formula; space group; functional; result
SrH2Cl4; Fddd; HSE06 hybrid DFT; computed E_g (direct) 7.01 eV
ZrP2Se6; R3; r2SCAN+rVV10; bulk elastic modulus 18 GPa
chalcopyrite ZnSiAs2; I-42d; AFQMC on cohesion (with the RPA's size correction); "AFQMC atomization energy per atom 3.271 eV atom⁻¹; correlation share of E_coh 51 %"
orthorhombic MnFe4; Fmmm; r2SCAN meta-GGA; "highest magnetic moment on any atom 3.25 μ_B; magnetization 0.00 T; abs(P(E_F)) 0.00 %; E(lowest non-FM order) − E(FM) -9 meV per magnetic atom"
cubic Ti4Ni2O; Fd-3m; r2SCAN meta-GGA; magnetic moment per atom 0.4 μ_B/atom
orthorhombic Ba5(BO3)3Br; C222_1; PBE0; "computed E_g (direct) 6.22 eV; ρ 4.966 g cm⁻³; signed distance to the hull of all other phases (positive above) 0 meV atom⁻¹"
tetragonal Ba4SbAsO; I4mm; the RPA on the volume (on r2SCAN's orbitals); equilibrium volume V_0 within the random phase approximation (RPA) 34.43 Å^3/atom
CsMgBr3; P63/mmc; HSE06 hybrid DFT; computed E_g (direct) 5.47 eV